{"formula": "rhombohedral ordered Ge0.375Si0.625", "sg": "R3m", "case": "neutral vacancy on the Ge sublattice (V_Ge) (site 1 of 3), 32-atom cell, Ge-rich", "xc": "rSCAN", "remark": "doubtful: it includes the strain energy of another functional's geometry", "formation enthalpy [eV]": 2.9}
{"formula": "Zr2VN3", "sg": "P-3m1", "case": "neutral Zr-on-V antisite, 24-atom cell, from the pure elements", "xc": "PET-OMat-S (machine-learned potential)", "formation enthalpy [eV]": -1.3}
{"formula": "monoclinic TiPtSi2", "sg": "Pm", "case": "neutral vacancy on the Pt sublattice (V_Pt) (next to 4 Pt and 6 Si), 32-atom cell, from the pure elements", "xc": "PET-OMAD-S (machine-learned potential)", "formation enthalpy [eV]": 2.0}
{"formula": "trigonal Zr3Se4Te2", "sg": "P3m1", "case": "neutral F in an interstitial position (F_i), 36-atom cell, from the pure elements", "xc": "rVV10", "formation enthalpy [eV]": -2.4}
{"formula": "rhombohedral CuGaSTe", "sg": "R3m", "case": "neutral interstitial S (S_i), 28-atom cell, from the pure elements", "xc": "vdW-DF-cx", "remark": "doubtful: it includes the strain energy of another functional's geometry", "formation enthalpy [eV]": 1.4}
{"formula": "EuGe2-type calcium disilicide", "case": "neutral vacancy on the Ca sublattice (V_Ca), 27-atom cell, Ca-rich", "xc": "PBEsol", "formation enthalpy [eV]": 2.6}
{"formula": "hexagonal Si2CGe", "sg": "P6_3mc", "case": "neutral vacancy on the Si sublattice (V_Si) (3-fold site), 32-atom cell, from the pure elements", "xc": "PBE", "remark": "doubtful: it includes the strain energy of another functional's geometry", "formation enthalpy [eV]": -1.0}
{"formula": "InGaO3", "sg": "R-3", "case": "neutral Cu interstitial, 40-atom cell, from the pure elements", "xc": "MACE-MPA-0+D3(BJ) (machine-learned potential)", "formation enthalpy [eV]": 3.0}
{"formula": "SnGe3Si8", "sg": "P3m1", "case": "neutral Si vacancy (site 6 of 8), 36-atom cell, from the pure elements", "xc": "LDA", "remark": "doubtful: it includes the strain energy of another functional's geometry", "formation enthalpy [eV]": 3.1}
{"formula": "rhombohedral YSc2AlN4", "sg": "R3m", "case": "neutral vacancy on the Al sublattice (V_Al), 32-atom cell, from the pure elements", "xc": "LDA", "formation enthalpy [eV]": 8.2}
{"formula": "trigonal Rb3As5O9", "sg": "P31m", "case": "neutral vacancy on the O sublattice (V_O) (2-fold site), 34-atom cell, from the pure elements", "xc": "PBEsol", "formation enthalpy [eV]": 3.5}
{"formula": "rhombohedral ordered In0.5GaAl0.5O3", "sg": "R3", "case": "neutral Al on the Ga site (Al_Ga) (site 1 of 2), 40-atom cell, from the pure elements", "xc": "LDA", "remark": "doubtful: it includes the strain energy of another functional's geometry", "formation enthalpy [eV]": -2.8}
{"formula": "Hf3CN2", "sg": "I4/mmm", "case": "neutral O interstitial, 30-atom cell, from the pure elements", "xc": "PW91", "remark": "doubtful: it includes the strain energy of another functional's geometry", "formation enthalpy [eV]": 0.2}
{"formula": "hexagonal magnesium telluride", "sg": "P6_422", "case": "neutral vacancy on the Te sublattice (V_Te), 24-atom cell, Mg-rich", "xc": "r2SCAN+D3(BJ)", "remark": "doubtful: it includes the strain energy of another functional's geometry", "formation enthalpy [eV]": 2.3}
{"formula": "YLuTa2O8", "sg": "C2", "case": "neutral Lu-on-Ta antisite (site 1 of 2), 24-atom cell, from the pure elements", "xc": "LAK", "remark": "doubtful: it includes the strain energy of another functional's geometry", "formation enthalpy [eV]": 4.5}
{"formula": "orthorhombic TiNb2MoN4", "sg": "Pmm2", "case": "neutral vacancy on the Mo sublattice (V_Mo), 32-atom cell, from the pure elements", "xc": "PBEsol", "formation enthalpy [eV]": 0.9}
{"formula": "cubic ordered Ga0.25Sc0.75N", "sg": "P-43m", "case": "neutral vacancy on the Sc sublattice (V_Sc), 32-atom cell, from the pure elements", "xc": "SevenNet-l3i5+D3(BJ) (machine-learned potential)", "formation enthalpy [eV]": 9.3}
{"formula": "Mg3ZnF8", "sg": "Pmmm", "case": "neutral F vacancy (site 2 of 4), 36-atom cell, from the pure elements", "xc": "PBE", "formation enthalpy [eV]": 5.5}
{"formula": "trigonal YGa2N3", "sg": "P3m1", "case": "neutral vacancy on the Ga sublattice (V_Ga) (site 1 of 2), 24-atom cell, from the pure elements", "xc": "PBEsol", "remark": "doubtful: it includes the strain energy of another functional's geometry", "formation enthalpy [eV]": 7.0}
{"formula": "CeAgZnAs2", "sg": "P3m1", "case": "neutral Ce vacancy, 30-atom cell, from the pure elements", "xc": "r2SCAN", "remark": "doubtful: it includes the strain energy of another functional's geometry", "formation enthalpy [eV]": 3.5}
{"formula": "trigonal ordered Cd0.5Hg0.5S0.5Te0.5", "sg": "P3m1", "case": "neutral vacancy on the Cd sublattice (V_Cd), under +0.8% of biaxial strain in the (0001) plane (on the ordered crystal's own axes), 36-atom cell, from the pure elements", "xc": "PET-OMat-S (machine-learned potential)", "formation enthalpy [eV]": 1.9}
{"formula": "rhombohedral carbon", "sg": "R-3m", "case": "neutral C vacancy (V_C) (site 1 of 2), 36-atom cell, from the pure elements", "xc": "rev-vdW-DF2", "formation enthalpy [eV]": 7.8}
{"formula": "tetragonal CaLaAlO4", "sg": "I4mm", "case": "neutral vacancy on the Ca sublattice (V_Ca), 35-atom cell, from the pure elements", "xc": "rSCAN", "remark": "doubtful: it includes the strain energy of another functional's geometry", "formation enthalpy [eV]": 9.2}
{"formula": "orthorhombic Sb2SSeI2", "sg": "Pmn2_1", "case": "neutral Sb on the S site (Sb_S), 24-atom cell, from the pure elements", "xc": "PBE+D3(BJ)", "formation enthalpy [eV]": 1.7}